{"compound": "Ag1 Ga1 Se1 Te1", "space_group": "#24", "method": "r2SCANh", "theoretical band gap Eg [eV]": 1.31}
{"compound": "ZrVS3Te", "space_group": "P3m1", "method": "r2SCAN+rVV10", "theoretical band gap Eg [eV]": 0.00}
{"compound": "Sr2CaRuO6 (strontium calcium ruthenium oxide)", "space_group": "#87", "method": "PBEsol+SOC", "theoretical band gap Eg [eV]": 0.00}
{"compound": "Na2SnGeBr6", "space_group": "R3", "method": "r2SCAN meta-GGA", "remark": "doubtful: this method may have relaxed the cell to another structure than the given one", "theoretical band gap Eg [eV]": 3.17}
{"compound": "Co4Al3Ge (cobalt aluminum germanide)", "space_group": "#123", "system": "(001)-plane biaxial strain: -3%", "method": "r2SCAN meta-GGA", "theoretical band gap Eg [eV]": 0.00}
{"compound": "CsInI2", "space_group": "C2/c", "method": "DFT (PBEsol)", "theoretical band gap Eg [eV]": 2.19}
{"compound": "Rh-In compound RhIn2", "space_group": "#123", "method": "PBEsol+DMFT", "theoretical band gap Eg [eV]": 0.00}
{"compound": "AgCd2GaTe4", "space_group": "I-42m", "method": "HSEsol+SOC", "theoretical band gap Eg [eV]": 0.98}
{"compound": "Be1 Br2 Cl2 Cu2", "space_group": "#42", "method": "HSE06 hybrid DFT", "theoretical band gap Eg [eV]": 3.80}
{"compound": "Ge1 Si3", "space_group": "#10", "method": "r2SCAN meta-GGA", "theoretical band gap Eg [eV]": 0.42}
{"compound": "wurtzite CdS", "space_group": "P63mc", "system": "+0.5% biaxial strain in the (11-20) plane", "method": "B3PW91", "theoretical band gap Eg [eV]": 2.27, "observed": "unstrained CdS (hexagonal, P63mc): band gap 2.42 eV"}
{"compound": "MoCl3 (molybdenum(III) chloride)", "space_group": "#167", "method": "HSE06 hybrid DFT", "theoretical band gap Eg [eV]": 2.54}
{"compound": "LaAuSe2 (lanthanum gold selenide)", "space_group": "#12", "system": "(001)-plane biaxial strain: -3%", "method": "HSE06 hybrid DFT", "theoretical band gap Eg [eV]": 1.65}
{"compound": "Hf4N2AsSb", "space_group": "P-6m2", "method": "HSE06 hybrid DFT", "theoretical band gap Eg [eV]": 0.00}
{"compound": "Ga2 Se2 Te1", "space_group": "#71", "method": "HSE06 hybrid DFT", "theoretical band gap Eg [eV]": 0.00}
{"compound": "In3GaTe2S2", "space_group": "Cm", "method": "GW (G0W0 from HSE06)", "theoretical band gap Eg [eV]": 1.60}